Simulation summary

1. Rb$_{2}$K$_{4}$CdP$_{2}$Te (space group No. 123): hybrid DFT (HSE06) calculated least direct gap 1.29 eV, calculated band gap with spin-orbit coupling 1.27 eV
2. Rh2MnSi (space group Fm-3m), (110) surface: DFT (r2SCAN) work function 4.70 eV
3. K$_{2}$Ge$_{2}$Te$_{3}$ (space group No. 198): hybrid DFT (HSE06) calculated band gap 2.25 eV
4. NiPd$_{6}$Te (space group No. 225): DFT (PBEsol) (remark: the magnetic order is undecided) net moment 0.10 μB per atom